Simulation summary

DFT-r2SCAN gives a substitutional Sn impurity at the Bi site (Sn(Bi)) in tetragonal BiSr4P2 in I-42d (12.5% Sn) a DOS within ~0.4 eV of E_F of 0.702 states/eV per atom.

r²SCAN-L predicts that a neutral vacant Mo site (Va(Mo)) (site 1 of 3) in trigonal Al2Mo3Nb3C4 in P3m1 (48-atom cell) has a DOS within ~0.4 eV of E_F of 0.459 states/eV per atom.

DFT (LDA) gives InFeF3 in Pm-3m a DOS within ~0.4 eV of E_F of 0.682 states/eV per atom, a spin polarization around the Fermi energy of -99.93 % and a largest atomic spin magnetic moment of 3.635 μ_B.

EV93 predicts that hexagonal Mn3BaAs3 in P63/m has a DOS within ~0.4 eV of E_F of 0.723 states/eV per atom, a spin polarization around the Fermi energy of 41.12 % and a largest atomic spin magnetic moment of 0.561 μ_B.

DFT-HSE06 predicts that a neutral Si-on-Ge antisite (next to 2 C) in Ge3Si5C6 in Cm (42-atom cell) has a DOS within ~0.4 eV of E_F of 0.099 states/eV per atom.

DFT-r2SCAN gives a substitutional Ta impurity at the Sc site (Ta(Sc)) in monoclinic InTi2ScC in P2/m (1 in 6) a DOS within ~0.4 eV of E_F of 0.654 states/eV per atom.

DFT-r2SCAN predicts that a substitutional Cu impurity at the Li site (Cu(Li)) in perovskite EuLiH3 (1 in 7) has a DOS within ~0.4 eV of E_F of 0.675 states/eV per atom, a spin polarization around the Fermi energy of 99.97 %, a net spin magnetization integrated over the cell of 49 μ_B and a largest atomic spin magnetic moment of 6.835 μ_B.

BEEF-vdW gives a substitutional Au impurity at the Co site (Au(Co)) in tetragonal CoIrMn2Ti2Ge2 in P-4m2 (1 in 4) a DOS within ~0.4 eV of E_F of 0.399 states/eV per atom, a spin polarization around the Fermi energy of 25.49 %, a net spin magnetization integrated over the cell of 2.007 μ_B and a largest atomic spin magnetic moment of 0.568 μ_B.